Calculated properties

## CaLa$_2$YRh in P4/mmm, tetragonal
r²SCAN results
permittivity at 633 nm (ε1): -3.9
permittivity at 633 nm (ε2): 15

## La$_6$BiP$_2$S$_3$ in C2/m, monoclinic
r²SCAN+rVV10 results
elastic constant (C46): -11.2 GPa